First-principles data

With PBEsol, we obtain for N6Zn in C2, monoclinic (+2.4% biaxial strain in (010), no Poisson relaxation) a hole conductivity effective mass (directional harmonic mean) of 1.973 mₑ, a strain energy per atom of 1.090 meV per atom and a direction-averaged in-plane stress σ_ip (positive for tension) of 0.875 GPa. Calculations on Al3Cu6NbTi2 in P4/mmm, tetragonal (-1% (001) biaxial strain) with HSE06 yield a V/N of 14 Å3/atom.